Simulation summary

* Ir (Fm-3m), Ti-Ti pair (Ti on Ir's site), 108-site supercell, 4.73 Å apart, on lattice sites 4.72 Å apart, sharing 2 host neighbours: r²SCAN (remark: this method missed its lab check on indium's pairs in Cu and Ag; the interaction reaches far, so further shells and periodic images may matter) binding energy (positive if they attract) -0.115 eV
* one Mo atom on free-standing pristine monolayer InSe: RPBE on r2SCAN+rVV10 geometries (remark: the same calculation in r2SCAN+rVV10 missed its lab check) binding energy (at its deepest site, against the free atom, positive if bound) 2.25 eV
* one Cu atom on a freestanding ML h-BN membrane with a tetra-vacancy (B site and its three nearest-neighbour sites empty): rev-vdW-DF2 on r2SCAN+rVV10 geometries (remark: the same calculation in r2SCAN+rVV10 missed its lab check) binding energy (at its deepest site, against the free atom, positive if bound) 1.53 eV, energy relative to an adatom on the pristine sheet (at its deepest site) -1.18 eV
* Ir adatom on free-standing single-layer 1H-MoS2 with a 21.8° tilt boundary of 5- and 7-fold rings containing Mo-Mo bonds: rev-vdW-DF2 on r2SCAN+rVV10 geometries (remark: the same calculation in r2SCAN+rVV10 missed its lab check) binding energy (at its deepest site, against the free atom, positive if bound) 6.50 eV, energy relative to the free atom (at the transition state for passing through) -5.41 eV, energy relative to an adatom on the pristine sheet (at its deepest site) -3.05 eV, energy relative to an adatom on the pristine sheet (at the transition state for passing through) -1.95 eV
* cubic Cu (Fm-3m), H–H interstitial–interstitial complex, 108-site supercell, H–H distance 5.07 Å, no shared host neighbors, each H coordinated by 6 Cu: RPBE on rescaled r2SCAN geometries (remark: not checked against measurements) binding energy (positive if they attract) -0.015 eV
* one Ag atom on free-standing monolayer 1H-MoSe2 with O in place of one Se of the upper face: r2SCAN+rVV10 (remark: this method missed its lab check) binding energy (at its deepest site, against the free atom, positive if bound) 0.95 eV, energy relative to the free atom (at the transition state for passing through) 2.97 eV, energy relative to bulk Ag (at its deepest site) 2.21 eV, energy relative to bulk Ag (at the transition state for passing through) 6.14 eV, energy relative to an adatom on the pristine sheet (at its deepest site) -0.11 eV, energy relative to an adatom on the pristine sheet (at the transition state for passing through) 3.82 eV
* Sc adatom on substrate-free graphene with a nanopore of four missing atoms (one C and its three nearest neighbours): RPBE on r2SCAN+rVV10 geometries (remark: the same calculation in r2SCAN+rVV10 missed its lab check) binding energy (at its deepest site, against the free atom, positive if bound) 4.12 eV, energy relative to the free atom (at the transition state for passing through) -3.30 eV, energy relative to an adatom on the pristine sheet (at its deepest site) -3.26 eV, energy relative to an adatom on the pristine sheet (at the transition state for passing through) -2.45 eV
* lone copper atom on a free-standing one-layer 1T-PtSe2 membrane with two Se vacancies, one in each face and as near each other as possible: r2SCAN+rVV10 (remark: this method missed its lab check) binding energy (at its deepest site, against the free atom, positive if bound) 4.08 eV, energy relative to bulk Cu (at its deepest site) 0.06 eV, energy relative to an adatom on the pristine sheet (at its deepest site) -1.96 eV
* single Ca atom on freestanding pristine monolayer 1H-NbS2: RPBE on rev-vdW-DF2 geometries (remark: the same calculation in r2SCAN+rVV10 missed its lab check) binding energy (at its deepest site, against the free atom, positive if bound) 4.54 eV, energy relative to the free atom (at the transition state for passing through) 0.29 eV
* one Au atom on free-standing graphene with a divacancy whose 4 rim atoms are replaced by N: RPBE on r2SCAN+rVV10 geometries (remark: the same calculation in r2SCAN+rVV10 missed its lab check) binding energy (at its deepest site, against the free atom, positive if bound) 1.90 eV, energy relative to an adatom on the pristine sheet (at its deepest site) -2.11 eV
* one lithium atom on free-standing monolayer 1H-MoS2 with one molybdenum vacancy: rev-vdW-DF2 on r2SCAN+rVV10 geometries (remark: the same calculation in r2SCAN+rVV10 missed its lab check) binding energy (at its deepest site, against the free atom, positive if bound) 4.21 eV, energy relative to the free atom (at the transition state for passing through) -3.55 eV, energy relative to an adatom on the pristine sheet (at its deepest site) -2.49 eV, energy relative to an adatom on the pristine sheet (at the transition state for passing through) -1.83 eV
* one Cr atom on free-standing monolayer 1H-TaS2 with one Ta vacancy: rev-vdW-DF2 (remark: the same calculation in r2SCAN+rVV10 missed its lab check) binding energy (at its deepest site, against the free atom, positive if bound) 8.53 eV, energy relative to bulk Cr (at its deepest site) -4.19 eV, energy relative to an adatom on the pristine sheet (at its deepest site) -4.90 eV
* one potassium atom on free-standing monolayer 1H-MoSe2 with one molybdenum vacancy: HSE06+rVV10 on r2SCAN+rVV10 geometries (remark: the same calculation in r2SCAN+rVV10 missed its lab check) binding energy (at its deepest site, against the free atom, positive if bound) 2.95 eV, energy relative to the free atom (at the transition state for passing through) -0.72 eV, energy relative to an adatom on the pristine sheet (at its deepest site) -1.37 eV, energy relative to an adatom on the pristine sheet (at the transition state for passing through) 0.86 eV
* one ruthenium atom on an unsupported, defect-free monolayer of 1T-PtSe2: HSE06+rVV10 on r2SCAN+rVV10 geometries (remark: the same calculation in r2SCAN+rVV10 missed its lab check; may not be converged) binding energy (at its deepest site, against the free atom, positive if bound) 3.03 eV, energy relative to the free atom (at the transition state for passing through) -1.91 eV
* one V atom on a freestanding ML h-BN membrane with a tetra-vacancy (N site and its three nearest-neighbour sites empty): HSE06+rVV10 on r2SCAN+rVV10 geometries (remark: the same calculation in r2SCAN+rVV10 missed its lab check) binding energy (at its deepest site, against the free atom, positive if bound) 9.45 eV, energy relative to an adatom on the pristine sheet (at its deepest site) -8.90 eV
* single Fe atom on suspended single-layer GaS with one V_S in the top face: RPBE on r2SCAN+rVV10 geometries (remark: the same calculation in r2SCAN+rVV10 missed its lab check) binding energy (at its deepest site, against the free atom, positive if bound) 3.71 eV, energy relative to the free atom (at the transition state for passing through) -0.86 eV, energy relative to an adatom on the pristine sheet (at its deepest site) -3.40 eV, energy relative to an adatom on the pristine sheet (at the transition state for passing through) -0.56 eV
* Ti/1H-NbS2 monolayer with one upper-face S monovacancy (one Ti atom, no substrate): RPBE on rev-vdW-DF2 geometries (remark: the same calculation in r2SCAN+rVV10 missed its lab check) binding energy (at its deepest site, against the free atom, positive if bound) 5.72 eV, energy relative to the free atom (at the transition state for passing through) -3.91 eV, energy relative to an adatom on the pristine sheet (at its deepest site) 0.55 eV, energy relative to an adatom on the pristine sheet (at the transition state for passing through) 2.36 eV
* cubic Al (Fm-3m), substitutional-interstitial Ti-B pair (Ti on the Al site), 108-site cell, d_pair = 3.18 Å, 3 host neighbors in common, CN(B–Al) = 6: r²SCAN (remark: not checked against measurements; the interaction reaches far, so further shells and periodic images may matter) binding energy (positive if they attract) -0.191 eV
* one potassium atom on an unsupported, defect-free monolayer of 1T-SnS2: rev-vdW-DF2 on r2SCAN+rVV10 geometries (remark: the same calculation in r2SCAN+rVV10 missed its lab check) binding energy (at its deepest site, against the free atom, positive if bound) 2.65 eV
* Rh/1H-TaS2 monolayer with one upper-face S monovacancy (one Rh atom, no substrate): RPBE on rev-vdW-DF2 geometries (remark: the same calculation in r2SCAN+rVV10 missed its lab check) binding energy (at its deepest site, against the free atom, positive if bound) 4.34 eV, energy relative to the free atom (at the transition state for passing through) -2.34 eV, energy relative to an adatom on the pristine sheet (at its deepest site) -0.85 eV, energy relative to an adatom on the pristine sheet (at the transition state for passing through) 1.16 eV
* cubic Ag (Fm-3m), In-Zn complex formed by replacing two Ag atoms with one In and one Zn, cell with 108 lattice sites, actual separation 3.01 Å, nominal site separation 2.90 Å, 4 mutual host neighbours: PBEsol on rescaled r2SCAN geometries (remark: the same calculation in r2SCAN missed its lab check on indium's pairs in Cu and Ag) binding energy (positive if they attract) -0.060 eV
* lone lead atom on a free-standing one-layer 1H-WSe2 membrane with one vacant Se column (two Se atoms missing): HSE06+rVV10 on r2SCAN+rVV10 geometries (remark: the same calculation in r2SCAN+rVV10 missed its lab check) binding energy (at its deepest site, against the free atom, positive if bound) 3.01 eV, energy relative to the free atom (at the transition state for passing through) 0.30 eV, energy relative to an adatom on the pristine sheet (at its deepest site) -2.06 eV, energy relative to an adatom on the pristine sheet (at the transition state for passing through) 1.25 eV
* W/1H-MoS2 monolayer with one upper-face S monovacancy (one W atom, no substrate): rev-vdW-DF2 on r2SCAN+rVV10 geometries (remark: the same calculation in r2SCAN+rVV10 missed its lab check; a lower state that displaces an atom of the sheet isn't counted) binding energy (at its deepest site, against the free atom, positive if bound) 5.12 eV, energy relative to an adatom on the pristine sheet (at its deepest site) -2.99 eV
* one manganese atom on free-standing monolayer 1H-MoSe2 with one molybdenum vacancy: r2SCAN+rVV10 (remark: this method missed its lab check) binding energy (at its deepest site, against the free atom, positive if bound) 7.81 eV, energy relative to bulk Mn (at its deepest site) -4.35 eV, energy relative to an adatom on the pristine sheet (at its deepest site) -6.93 eV